Relaxed structures from a DFT study of these cases:
- interstitial C in Ni2Si (Pnma)
- C on Si's site in Ni2Si (Pnma)
- interstitial C next to a vacancy of Ni in Ni2Si (Pnma)
- off-center C on Ni's site in Ni2Si (Pnma)

They can include metastable forms and reference structures, such as a clean host or a free molecule. Learned potentials proposed many of the starting structures, and made any amorphous part.

A periodic cell (CNi127Si64), relaxed in r2SCAN:
192
Lattice="0 0 -14.0234 -9.8574 -7.398 -7.0117 -9.8574 7.398 7.0117" pbc="T T T"
Ni -10.692 -6.458 -17.932
Ni -9.011 -4.622 -17.111
Si -11.281 -4.617 -16.716
Si -6.355 -4.625 -16.734
Ni -12.532 -2.775 -16.084
Ni -7.604 -2.778 -16.089
Ni -10.07 -6.47 -15.453
Ni -14.996 -2.765 -15.483
Ni -10.068 -2.777 -15.462
Ni -5.143 -2.772 -15.489
Si -8.816 -4.623 -14.827
Si -13.761 -0.924 -14.824
Si -8.813 -0.931 -14.835
Si -3.913 -0.914 -14.828
Ni -11.493 -4.625 -14.438
Ni -6.541 -4.624 -14.447
Ni -16.412 -0.921 -14.448
Ni -11.488 -0.928 -14.447
Ni -6.538 -0.926 -14.448
Ni -1.667 -0.862 -14.425
Ni -13.182 -2.777 -13.604
Ni -8.218 -2.778 -13.61
Si -10.893 -6.472 -13.206
Si -15.788 -2.773 -13.229
Si -10.906 -2.778 -13.222
Si -5.944 -2.775 -13.229
Ni -9.649 -4.619 -12.585
Ni -14.577 -0.918 -12.573
Ni -9.648 -0.934 -12.599
Ni -4.729 -0.912 -12.56
Ni -12.112 -4.628 -11.958
Ni -7.184 -4.625 -11.966
Ni -17.045 -0.928 -11.967
Ni -12.114 -0.934 -11.972
Ni -7.182 -0.948 -11.973
Ni -2.269 -0.881 -11.933
Si -8.422 0.886 -11.356
Si -13.357 -2.776 -11.319
Si -8.436 -2.784 -11.331
Si -18.281 0.928 -11.326
Si -13.342 0.927 -11.315
Si -3.52 0.945 -11.307
Ni -10.707 0.911 -10.959
Ni -10.703 -6.481 -10.923
Ni -15.629 -2.769 -10.939
Ni -10.707 -2.78 -10.939
Ni -5.766 -2.782 -10.943
Ni -15.626 0.924 -10.943
Ni -5.793 0.926 -10.939
Ni -8.994 2.737 -10.202
Ni -9.024 -4.626 -10.099
Ni -13.942 -0.924 -10.099
Ni -9.025 -0.945 -10.112
Ni -4.08 -0.921 -10.09
Ni -13.939 2.775 -10.093
Ni -4.108 2.784 -10.089
Si -11.291 -4.629 -9.711
Si -6.357 -4.624 -9.72
Si -16.22 -0.919 -9.72
Si -11.297 -0.927 -9.723
Si -6.348 -0.942 -9.725
Si -1.43 -0.908 -9.688
Si -11.252 2.768 -9.708
Si -6.39 2.78 -9.735
Ni -12.534 -2.778 -9.073
Ni -7.605 -2.782 -9.081
Ni -17.462 0.931 -9.072
Ni -12.529 0.927 -9.072
Ni -7.601 0.885 -9.1
Ni -2.677 0.939 -9.068
Ni -12.511 4.62 -9.068
Ni -7.616 4.634 -9.074
Ni -14.995 -2.764 -8.465
Ni -10.071 -2.78 -8.457
Ni -5.138 -2.773 -8.458
Ni -14.997 0.922 -8.464
Ni -10.068 0.898 -8.494
Ni -5.136 0.913 -8.465
Ni -10.074 -6.479 -8.443
Si -8.71 2.744 -8.013
Si -8.823 -4.627 -7.817
Si -13.753 -0.923 -7.816
Si -8.821 -0.932 -7.824
Si -3.893 -0.925 -7.808
Si -13.773 2.775 -7.811
Si -3.911 2.772 -7.81
Si -8.859 6.457 -7.819
Ni -11.493 -4.621 -7.43
Ni -6.548 -4.623 -7.434
Ni -16.408 -0.918 -7.436
Ni -11.481 -0.934 -7.437
Ni -6.551 -0.929 -7.438
Ni -1.621 -0.925 -7.409
Ni -11.515 2.73 -7.427
Ni -6.513 2.771 -7.434
C -9.851 3.701 -7.033
Ni -13.165 -2.77 -6.591
Ni -8.229 -2.778 -6.599
Ni -18.095 0.925 -6.59
Ni -13.165 0.92 -6.591
Ni -8.255 0.936 -6.621
Ni -3.304 0.924 -6.587
Ni -13.218 4.638 -6.602
Ni -8.202 4.665 -6.585
Si -10.925 -6.446 -6.185
Si -15.819 -2.767 -6.22
Si -10.893 -2.777 -6.207
Si -5.956 -2.773 -6.213
Si -15.818 0.926 -6.212
Si -10.883 0.893 -6.207
Si -5.981 0.92 -6.207
Si -11.018 4.723 -6.136
Ni -9.644 -4.623 -5.571
Ni -14.574 -0.921 -5.566
Ni -9.639 -0.938 -5.571
Ni -4.716 -0.92 -5.564
Ni -14.579 2.765 -5.559
Ni -4.718 2.761 -5.558
Ni -9.658 6.518 -5.575
Ni -9.675 2.702 -5.403
Ni -7.181 -4.622 -4.954
Ni -17.038 -0.912 -4.96
Ni -12.11 -0.933 -4.951
Ni -7.183 -0.922 -4.957
Ni -12.114 -4.613 -4.938
Ni -2.247 -0.936 -4.926
Ni -12.129 2.791 -4.925
Ni -7.181 2.788 -4.949
Si -13.365 -2.77 -4.303
Si -8.422 -2.774 -4.314
Si -18.288 0.932 -4.312
Si -13.346 0.925 -4.304
Si -8.423 0.925 -4.31
Si -3.493 0.92 -4.301
Si -13.355 4.631 -4.299
Si -8.436 4.633 -4.282
Ni -15.641 -2.769 -3.938
Ni -10.692 -2.774 -3.923
Ni -5.767 -2.775 -3.934
Ni -15.624 0.925 -3.928
Ni -10.71 0.908 -3.907
Ni -5.772 0.924 -3.93
Ni -10.708 4.649 -3.893
Ni -13.946 -0.921 -3.085
Ni -9.014 -0.928 -3.09
Ni -4.09 -0.925 -3.084
Ni -13.947 2.775 -3.076
Ni -4.094 2.775 -3.088
Ni -9.015 6.486 -3.079
Ni -8.995 2.774 -3.044
Si -16.224 -0.919 -2.709
Si -11.289 -0.931 -2.697
Si -6.359 -0.928 -2.711
Si -1.4 -0.942 -2.659
Si -11.277 2.776 -2.704
Si -6.37 2.777 -2.713
Ni -17.46 0.938 -2.066
Ni -12.531 0.927 -2.053
Ni -7.595 0.913 -2.063
Ni -2.681 0.929 -2.059
Ni -12.531 4.625 -2.048
Ni -7.599 4.636 -2.046
Ni -5.141 0.931 -1.459
Ni -14.998 0.925 -1.448
Ni -10.061 0.925 -1.439
Ni -10.066 4.627 -1.426
Si -13.756 2.776 -0.796
Si -8.811 2.778 -0.785
Si -3.909 2.784 -0.806
Si -8.827 6.476 -0.793
Ni -11.484 2.778 -0.421
Ni -6.535 2.779 -0.431
Ni -18.081 0.927 0.412
Ni -13.17 0.925 0.421
Ni -8.224 0.917 0.404
Ni -3.346 0.95 0.429
Ni -13.165 4.625 0.432
Ni -8.235 4.632 0.432
Si -15.818 0.925 0.798
Si -10.898 0.92 0.791
Si -5.952 0.929 0.794
Si -10.896 4.623 0.826
Ni -9.657 2.77 1.421
Ni -14.573 2.772 1.451
Ni -4.722 2.789 1.455
Ni -9.65 6.471 1.468
Ni -7.182 2.768 2.022
Ni -12.104 2.783 2.067
Si -13.347 4.623 2.721
Si -8.409 4.633 2.717
Ni -10.668 4.621 3.135
Ni -9.004 6.485 3.937

A periodic cell (CNi127Si64), relaxed in r2SCAN:
192
Lattice="0 0 -14.0234 -9.8574 -7.398 -7.0117 -9.8574 7.398 7.0117" pbc="T T T"
Ni -10.687 -6.461 -17.946
Ni -9.011 -4.622 -17.118
Si -11.283 -4.619 -16.727
Si -6.373 -4.628 -16.729
Ni -12.531 -2.774 -16.091
Ni -7.615 -2.774 -16.088
Ni -10.069 -6.468 -15.47
Ni -14.994 -2.774 -15.478
Ni -10.071 -2.774 -15.468
Ni -5.169 -2.774 -15.489
Si -8.823 -4.622 -14.831
Si -13.757 -0.923 -14.827
Si -8.823 -0.927 -14.831
Si -4.032 -0.877 -14.82
Ni -1.738 -0.884 -14.501
Ni -11.485 -4.621 -14.445
Ni -6.544 -4.635 -14.437
Ni -16.38 -0.927 -14.434
Ni -11.485 -0.928 -14.445
Ni -6.544 -0.914 -14.437
Ni -13.174 -2.774 -13.608
Ni -8.225 -2.774 -13.61
Si -10.884 -6.467 -13.223
Si -15.763 -2.774 -13.216
Si -10.899 -2.774 -13.222
Si -5.964 -2.774 -13.217
Ni -9.647 -4.613 -12.585
Ni -14.564 -0.913 -12.571
Ni -9.647 -0.936 -12.585
Ni -4.726 -0.912 -12.549
Ni -12.111 -4.624 -11.966
Ni -7.184 -4.614 -11.954
Ni -17.017 -0.937 -11.954
Ni -12.111 -0.924 -11.966
Ni -7.184 -0.934 -11.954
Ni -2.234 -0.916 -11.971
Si -13.345 -2.774 -11.32
Si -8.438 -2.774 -11.326
Si -18.263 0.926 -11.321
Si -13.359 0.927 -11.321
Si -8.42 0.912 -11.318
Si -3.487 0.926 -11.317
Ni -10.692 -6.451 -10.943
Ni -15.616 -2.774 -10.922
Ni -10.709 -2.774 -10.937
Ni -5.73 -2.774 -10.943
Ni -15.638 0.925 -10.939
Ni -10.692 0.903 -10.943
Ni -5.767 0.929 -10.933
Ni -9.021 -4.62 -10.097
Ni -13.951 -0.933 -10.1
Ni -9.021 -0.928 -10.097
Ni -4.059 -0.928 -10.098
Ni -13.958 2.775 -10.108
Ni -9.003 2.759 -10.074
Ni -4.1 2.775 -10.099
Si -11.269 2.75 -9.755
Si -11.289 -4.623 -9.712
Si -6.335 -4.616 -9.723
Si -16.227 -0.929 -9.707
Si -11.289 -0.925 -9.712
Si -6.335 -0.933 -9.723
Si -1.44 -0.91 -9.713
Si -6.382 2.777 -9.708
Ni -12.533 -2.774 -9.064
Ni -7.595 -2.774 -9.087
Ni -17.472 0.926 -9.068
Ni -12.547 0.91 -9.086
Ni -7.594 0.903 -9.078
Ni -2.672 0.936 -9.069
Ni -12.517 4.624 -9.12
Ni -7.649 4.624 -9.005
Ni -10.063 -2.774 -8.466
Ni -5.131 -2.774 -8.454
Ni -15.022 0.87 -8.471
Ni -5.132 0.918 -8.461
Ni -10.063 -6.518 -8.438
Ni -15.003 -2.774 -8.435
Ni -10.063 0.969 -8.438
Si -8.832 -4.633 -7.82
Si -13.742 -0.942 -7.817
Si -8.832 -0.915 -7.82
Si -3.881 -0.925 -7.818
Si -13.889 2.726 -7.809
Si -8.802 2.813 -7.805
Si -3.9 2.773 -7.816
Si -8.802 6.434 -7.805
Ni -11.595 2.733 -7.489
C -11.586 4.624 -7.544
Ni -11.469 -4.627 -7.434
Ni -6.552 -4.619 -7.442
Ni -16.435 -0.932 -7.421
Ni -11.469 -0.922 -7.434
Ni -6.552 -0.929 -7.442
Ni -1.604 -0.926 -7.422
Ni -6.523 2.776 -7.423
Ni -13.147 -2.774 -6.582
Ni -8.245 -2.774 -6.607
Ni -18.1 0.927 -6.589
Ni -13.2 0.904 -6.593
Ni -8.198 0.917 -6.605
Ni -3.3 0.921 -6.594
Ni -13.26 4.624 -6.625
Ni -8.199 4.624 -6.547
Si -10.934 -6.47 -6.201
Si -15.85 -2.774 -6.197
Si -10.873 -2.774 -6.214
Si -5.971 -2.774 -6.215
Si -15.823 0.915 -6.203
Si -10.934 0.921 -6.201
Si -5.946 0.918 -6.213
Si -10.516 4.624 -6.123
Ni -9.644 -4.635 -5.575
Ni -14.586 -0.94 -5.566
Ni -9.644 -0.914 -5.575
Ni -4.714 -0.933 -5.578
Ni -9.602 2.682 -5.569
Ni -4.706 2.762 -5.559
Ni -9.602 6.566 -5.569
Ni -14.584 2.762 -5.537
Ni -7.18 -4.618 -4.963
Ni -7.18 -0.93 -4.963
Ni -2.253 -0.928 -4.95
Ni -12.091 2.765 -4.959
Ni -12.115 -4.616 -4.949
Ni -17.048 -0.919 -4.945
Ni -12.115 -0.933 -4.949
Ni -7.159 2.787 -4.942
Si -13.375 -2.774 -4.304
Si -8.426 -2.774 -4.321
Si -18.277 0.937 -4.307
Si -13.345 0.923 -4.305
Si -8.405 0.923 -4.309
Si -3.501 0.923 -4.309
Si -13.299 4.624 -4.31
Si -8.409 4.624 -4.263
Ni -15.656 -2.774 -3.913
Ni -10.693 -2.774 -3.93
Ni -5.79 -2.774 -3.929
Ni -15.624 0.921 -3.922
Ni -10.687 0.912 -3.923
Ni -5.78 0.925 -3.927
Ni -10.722 4.624 -3.897
Ni -13.957 -0.926 -3.087
Ni -9.011 -0.927 -3.095
Ni -4.1 -0.925 -3.096
Ni -13.917 2.777 -3.087
Ni -9.015 2.774 -3.076
Ni -4.094 2.783 -3.088
Ni -9.015 6.474 -3.076
Si -16.239 -0.927 -2.696
Si -11.283 -0.93 -2.704
Si -6.373 -0.921 -2.705
Si -1.412 -0.9 -2.744
Si -11.297 2.76 -2.701
Si -6.37 2.779 -2.696
Ni -17.451 0.947 -2.066
Ni -12.529 0.913 -2.057
Ni -7.615 0.923 -2.057
Ni -2.69 0.94 -2.074
Ni -12.524 4.624 -2.039
Ni -7.605 4.624 -2.026
Ni -5.165 0.979 -1.459
Ni -14.99 0.932 -1.45
Ni -10.069 0.92 -1.446
Ni -10.068 4.624 -1.448
Si -13.738 2.774 -0.806
Si -8.847 2.774 -0.784
Si -3.885 2.792 -0.806
Si -8.847 6.474 -0.784
Ni -11.461 2.775 -0.41
Ni -6.578 2.782 -0.41
Ni -18.055 0.932 0.407
Ni -13.157 0.928 0.418
Ni -8.243 0.922 0.423
Ni -3.342 0.945 0.418
Ni -13.139 4.624 0.412
Ni -8.272 4.624 0.45
Si -15.803 0.931 0.798
Si -10.884 0.919 0.8
Si -5.965 0.935 0.809
Si -10.868 4.624 0.813
Ni -14.572 2.783 1.434
Ni -4.728 2.79 1.446
Ni -9.653 2.764 1.482
Ni -9.653 6.483 1.482
Ni -12.111 2.778 2.061
Ni -7.19 2.769 2.067
Si -13.39 4.624 2.664
Si -8.407 4.624 2.755
Ni -10.665 4.624 3.112
Ni -9.003 6.488 3.95

A periodic cell (CNi127Si64), relaxed in r2SCAN:
192
Lattice="0 0 -14.0234 -9.8574 -7.398 -7.0117 -9.8574 7.398 7.0117" pbc="T T T"
Ni -10.712 -6.484 -17.953
Ni -9.029 -4.625 -17.123
Si -11.3 -4.625 -16.746
Si -6.361 -4.626 -16.733
Ni -12.542 -2.769 -16.081
Ni -7.605 -2.772 -16.095
Ni -10.063 -6.454 -15.458
Ni -15.023 -2.77 -15.47
Ni -10.067 -2.762 -15.475
Ni -5.151 -2.769 -15.467
Si -8.795 -4.599 -14.856
Si -13.769 -0.924 -14.83
Si -8.818 -0.923 -14.832
Si -3.892 -0.935 -14.814
Ni -11.516 -4.576 -14.475
Ni -1.593 -0.957 -14.471
Ni -16.425 -0.93 -14.451
Ni -6.516 -4.615 -14.445
Ni -11.492 -0.926 -14.448
Ni -6.544 -0.921 -14.438
Ni -13.18 -2.766 -13.602
Ni -8.219 -2.764 -13.609
Si -10.982 -6.385 -13.268
Si -15.833 -2.773 -13.214
Si -10.896 -2.765 -13.222
Si -5.942 -2.765 -13.211
Ni -9.634 -4.62 -12.614
Ni -14.587 -0.93 -12.574
Ni -9.646 -0.919 -12.585
Ni -4.715 -0.91 -12.559
Ni -12.117 -4.609 -11.975
Ni -7.16 -4.574 -11.969
Ni -17.043 -0.925 -11.964
Ni -12.114 -0.923 -11.963
Ni -7.174 -0.932 -11.952
Ni -2.247 -0.928 -11.975
Si -13.365 -2.77 -11.317
Si -8.443 -2.763 -11.326
Si -18.303 0.921 -11.344
Si -13.358 0.915 -11.314
Si -8.414 0.915 -11.327
Si -3.494 0.922 -11.318
Ni -10.695 -6.434 -10.962
Ni -15.639 -2.776 -10.925
Ni -10.708 -2.771 -10.938
Ni -5.74 -2.767 -10.922
Ni -15.626 0.922 -10.95
Ni -10.706 0.933 -10.928
Ni -5.779 0.939 -10.937
Ni -9.01 -4.614 -10.111
Ni -13.944 -0.928 -10.091
Ni -9.025 -0.921 -10.097
Ni -4.068 -0.924 -10.086
Ni -9.018 2.708 -10.069
Ni -13.952 2.764 -10.103
Ni -4.084 2.77 -10.099
Si -11.281 2.835 -9.761
Si -11.288 -4.625 -9.719
Si -6.355 -4.623 -9.717
Si -16.216 -0.929 -9.707
Si -11.299 -0.918 -9.713
Si -6.338 -0.925 -9.709
Si -1.433 -0.926 -9.698
Si -6.37 2.779 -9.714
Ni -7.647 4.629 -9.157
Ni -12.534 -2.778 -9.07
Ni -7.596 -2.769 -9.079
Ni -17.461 0.924 -9.114
Ni -12.527 0.94 -9.066
Ni -7.591 0.901 -9.054
Ni -2.672 0.927 -9.06
Ni -12.578 4.578 -9.026
Ni -10.072 -6.481 -8.486
Ni -10.068 -2.772 -8.464
Ni -14.999 0.911 -8.47
Ni -5.138 0.909 -8.457
Ni -10.098 4.581 -8.517
Ni -15.002 -2.784 -8.434
Ni -5.119 -2.784 -8.423
Ni -10.067 0.903 -8.444
Si -8.84 -4.634 -7.826
Si -13.759 -0.934 -7.808
Si -8.817 -0.929 -7.811
Si -3.861 -0.945 -7.798
Si -13.773 2.766 -7.802
Si -8.833 2.768 -7.808
Si -3.931 2.783 -7.814
Si -8.846 6.453 -7.848
Ni -11.469 -4.633 -7.439
Ni -6.572 -4.625 -7.438
Ni -16.407 -0.929 -7.411
Ni -11.488 -0.928 -7.429
Ni -6.55 -0.934 -7.427
Ni -1.587 -0.943 -7.409
Ni -11.491 2.756 -7.435
Ni -6.554 2.771 -7.431
Ni -13.154 -2.782 -6.589
Ni -8.25 -2.783 -6.598
Ni -13.178 0.917 -6.588
Ni -8.229 0.922 -6.588
Ni -3.363 0.931 -6.593
Ni -17.99 0.988 -6.645
Ni -13.179 4.618 -6.565
Ni -8.238 4.621 -6.617
Si -10.877 -6.492 -6.229
Si -15.877 -2.782 -6.187
Si -10.884 -2.778 -6.216
Si -5.984 -2.782 -6.203
Si -15.766 0.919 -6.213
Si -10.899 0.924 -6.202
Si -5.957 0.917 -6.207
Si -10.894 4.603 -6.214
Ni -9.651 -4.636 -5.573
Ni -14.578 -0.947 -5.56
Ni -9.649 -0.924 -5.568
Ni -4.716 -0.949 -5.565
Ni -9.647 2.773 -5.567
Ni -4.732 2.785 -5.553
Ni -9.647 6.451 -5.581
Ni -14.568 2.771 -5.536
Ni -12.113 -4.634 -4.967
Ni -7.189 -4.63 -4.954
Ni -12.111 -0.914 -4.951
Ni -2.25 -0.889 -5.002
Ni -17.066 -1.032 -4.912
Ni -7.184 -0.923 -4.944
Ni -12.106 2.764 -4.935
Ni -7.186 2.771 -4.947
Si -13.325 -2.778 -4.306
Si -8.434 -2.774 -4.315
Si -13.368 0.923 -4.3
Si -8.431 0.926 -4.306
Si -3.498 0.936 -4.303
Si -18.211 0.975 -4.344
Si -13.326 4.621 -4.283
Si -8.427 4.619 -4.317
Ni -15.566 -2.79 -3.924
Ni -10.71 -2.773 -3.93
Ni -5.782 -2.777 -3.925
Ni -15.659 0.909 -3.933
Ni -10.697 0.931 -3.913
Ni -5.763 0.923 -3.921
Ni -10.705 4.621 -3.914
Ni -13.946 -0.927 -3.087
Ni -9.022 -0.922 -3.087
Ni -4.065 -0.938 -3.089
Ni -13.943 2.771 -3.07
Ni -9.009 2.779 -3.08
Ni -4.085 2.775 -3.08
Ni -9.022 6.468 -3.107
Si -1.502 -1.043 -2.752
Si -16.221 -0.941 -2.709
Si -11.291 -0.921 -2.704
Si -6.35 -0.923 -2.701
Si -11.278 2.776 -2.667
Si -6.361 2.773 -2.694
Ni -17.46 0.925 -2.063
Ni -12.532 0.925 -2.059
Ni -7.6 0.922 -2.062
Ni -2.651 0.892 -2.083
Ni -12.524 4.62 -2.034
Ni -7.609 4.625 -2.036
Ni -15 0.934 -1.447
Ni -10.069 0.936 -1.425
Ni -5.126 0.918 -1.445
Ni -10.067 4.634 -1.429
Si -13.707 2.778 -0.791
Si -8.826 2.783 -0.79
Si -3.884 2.767 -0.801
Si -8.792 6.49 -0.845
Ni -11.439 2.807 -0.37
Ni -6.56 2.767 -0.41
Ni -18.107 0.907 0.399
Ni -13.186 0.917 0.42
Ni -8.214 0.914 0.416
Ni -3.292 0.915 0.412
Ni -13.078 4.615 0.468
Ni -8.318 4.64 0.469
Si -15.831 0.923 0.791
Si -10.927 0.912 0.811
Si -5.959 0.929 0.808
Si -10.819 4.646 1.018
Ni -9.579 6.751 1.35
Ni -14.583 2.778 1.429
Ni -4.724 2.773 1.438
Ni -9.65 2.719 1.456
Ni -12.125 2.758 2.072
Ni -7.214 2.827 2.083
Si -13.382 4.611 2.718
Si -8.795 4.583 2.733
C -10.427 5.677 2.707
Ni -9.022 6.553 3.879
